DFT results

AuInSb (P4/nmm)
functional: OFR2
formation energy: -0.10 eV per atom

Co₂ZnGe₂ (P3̄m1)
functional: DFT-r2SCAN
formation energy: -0.02 eV per atom

Ca2Al4Se3S5 (P1)
functional: DFT-PBEsol
formation energy: -1.34 eV per atom

HgNi (Pm-3m)
functional: DFT-HSE06
formation energy: 0.15 eV per atom

Ta₂Al₃Sn (Fmmm)
functional: PET-OMat-S (machine-learned potential)
formation energy: 0.05 eV per atom

Pt₁₀CuNi (Imm2)
functional: DFT-PBEsol
formation energy: 0.03 eV per atom

Ca₃MoO₆ (R3̄)
functional: r²SCAN+rVV10
formation energy: -2.98 eV per atom

TiW2Pt2Al3 (P4mm)
functional: MACE-MPA-0 (machine-learned potential)
formation energy: -0.47 eV per atom